HfO2 on Si(001), added Sb atom (bonded to 3 Si at 2.55 to 2.65 Å and 1 Hf at 3.34 Å; 0.3 Å into the Si from the interface) at a Si dangling bond (backed by three Si) with Sb in place of the Si (charge 0; 0.3 Å into the Si from the interface) in a stack
functional: PBEsol ΔSCF on HSE06 geometries
remark: atoms' shifts narrowly missed their lab check; one small model of the interface
difference of the Sb 3d binding energy from that of gaseous SbH3 (the solid's counted from the valence band maximum of Si, and the gas's from the vacuum level): -7.59 eV

α-quartz silica (space group P3221, no. 154), carbon–carbon complex (C_{O}–C_{O}), charge -1, C1 symmetry, local vibrational mode: the highest of 2, shared by the defect's C and C, in a phonon gap
functional: HSE06 at r2SCAN's lattice
remark: its lab check passed, but had no case like this
mode frequency (harmonic): 1035 cm^-1

transfer of the cyclo-C(CH2)CHCHCHCH ligand from the Ir adatom of Ir(cyclo-C(CH2)CHCHCHCH)* to the Ir(211) surface
functional: rev-vdW-DF2
remark: this method missed its lab check
barrier height from the adsorbed reactant to the transition state: 1.07 eV

subsurface interstitial O under the Al-terminated γ-TiAl(110) surface, indices of the four-atom cell, the most weakly bound atom of an adsorbed layer of 4.4 O atoms/nm² (3 per cell), with the others left on the surface, most stable site 2.15 to 5 Å deep
functional: rev-vdW-DF2
maximum host-atom displacement induced by all O atoms in the cell: 0.23 Å
lattice distortion energy of the host per cell, induced by all O atoms together: 0.79 eV

second transition state in the aqueous cleavage of the Si-C bond of SiF3-CH3 (a cluster model of a low-k organosilicate) by H3PO4, 3 further explicit waters, etchant at 1 mol/L, associative path; at this point: Si-O forms, Si-C breaks and H transfer
functional: B3LYP-D4/C-PCM
distance between the central Si and the leaving C: 2.036 Å
magnitude of the imaginary wavenumber: 1038 cm^-1
forming Si–O bond distance: 3.099 Å
angle between the incoming and leaving groups at the reaction center: 58 degrees

thermal ALD of IrSi on Si-terminated IrSi(011) (b < a < c setting) using IrCl3 followed by SiH2I2, doses: 10 Pa for 2 s then 100 Pa for 10 s, with 5 s purges
functional: a mean-field microkinetic model on rev-vdW-DF2 (worse than guessing on published processes)
remark: this model missed its lab check; growth from the precursor alone may be false; some by-products' volatility is assumed; saturation is unsure, as dense layers rebuild the surface; by-products leave only because the model's crowding weakens their binding; unlimited, CVD-like growth from an endless supply of gas, off the film's composition; the amount may depend on the film's assumed reach; growth may be false, as a reactant would probably just condense
net Ir growth per cycle at 300 °C: 180 atoms/nm²
net Si growth per cycle at 300 °C: 300 atoms/nm²

gas-phase reaction SiMe3(OMe) → SiMe3 + OMe
functional: a collision-limit estimate on PBE0-D3(BJ)
remark: not checked against measurements
upper-bound log10 k(p→∞) at 200 °C, with k in s⁻¹: -32.0
upper-bound log10 k(p→∞) at 300 °C, with k in s⁻¹: -23.1
upper-bound log10 k(p→∞) at 400 °C, with k in s⁻¹: -16.9

non-crystalline TiO2 with 4.1 surface OH groups per square nanometer, reaction O-[C3H9Si]* + Ti(NMe2)4 → O-Ti(NMe2)3* + [C3H9Si]NMe2 (Ti(NMe2)4 = tetrakis(dimethylamido)titanium) at a full inhibitor layer of (dimethylamino)trimethylsilane (bound by SiMe3(NMe2) + H* → SiC3H9* + C2H7N; 3.4 per nm²), at a gas pressure of 10 Pa, in a 1.46 nm² simulation cell
functional: transition-state theory on r2SCAN+rVV10
remark: not checked against measurements; an unconfirmed saddle; one patch of a glass that a learned potential made; the separated products may be too high; with estimated vibrations
log10 of the net turnover frequency in s⁻¹ at 150 °C, neglecting competing reactions: -27.5
log10 of the net turnover frequency in s⁻¹ at 250 °C, neglecting competing reactions: -23.7
log10 of the net turnover frequency in s⁻¹ at 350 °C, neglecting competing reactions: -21.0

reaction Ru(C2H5)Cp(CO)2* + O* → Ru(cyclo[CCHCHCHCH])(C2H5)(CO)2* + OH* on Ru(10-15)
functional: r2SCAN+rVV10//rev-vdW-DF2
remark: this method puts whole depositions too far uphill
reaction energy for separately adsorbed reactants and products: -1.35 eV

gas-phase dissociative ionization e⁻ + Zn(CH2Ph)Cl → Zn(CH2Ph)⁺ + Cl + 2 e⁻
functional: B2GP-PLYP-D3(BJ)//ωB97X-D3(BJ)
remark: not checked against measurements
0 K thermochemical threshold energy: 11.13 eV

gaseous PMe⁺, cation of: methylphosphorus
functional: ωB97M-V//ωB97X-D3(BJ)
spin multiplicity of the ground state: 2

cubic diamond (carbon), boron in an interstitial position
functional: r²SCAN
remark: the spin is unsure; a lower state may be missing; the guest may have taken a host atom's site; this charge state isn't settled
m_loc(B), q = 0, PAW-sphere projection: -0.01 Bohr magnetons
m_loc(B), q = -2, PAW-sphere projection: 0.02 Bohr magnetons

clean tungsten (110) surface, reaction HfI4 → HfI3* + I* at a full inhibitor layer of butanethiol (bound by BuSH → C4H9* + S* + ½ H2; 2.7 per nm²), surface cell area 1.48 nm²
functional: optB88-vdW//r2SCAN+rVV10
remark: not checked against measurements; from a constrained structure, not a true saddle; the inhibitors move aside, over an unknown barrier; the top may be a constrained point on the way into the layer
apparent barrier (transition state vs. separated reactants): -0.25 eV
ΔETS = ETS(with inhibitor) − ETS(without inhibitor), best site on each surface: 4.22 eV

monoclinic ZrO2 (space group P21/c), Cl on O's site next to a vacancy of Zr, charge -3, on the O site with 3 Zr at 2.05 to 2.16 Å, atom: O with 2 Zr at 1.92 to 2.00 Å, 2.2 Å from the defect
functional: HSE06 ΔSCF on r2SCAN geometries
remark: such values missed their lab check
O 1s core-level shift relative to the same site in the perfect crystal: -1.37 eV
O 1s XPS chemical shift vs. the mean of all oxygen sites in the defect-free crystal: -1.62 eV

gas-phase reaction NiI2 → NiI + I
functional: a collision-limit estimate on ωB97M-V//PBE0-D3(BJ) with Lindemann falloff
remark: not checked against measurements; spin-orbit coupling is treated only roughly
common logarithm of an upper bound to k in s⁻¹ at 300 °C, N2 bath gas at 100 Pa: -8.5

initially bare GaAs(110), after adsorbing 4.4 Cl per nm², removal of one surface atom as GaCl3(g), 1.35 nm² cell
functional: r2SCAN+rVV10
remark: not checked against measurements; a rebuilt layer, which a real surface needn't reach; an upper bound
removal energy at the easiest site found, with any ligands taken from the surface: 3.29 eV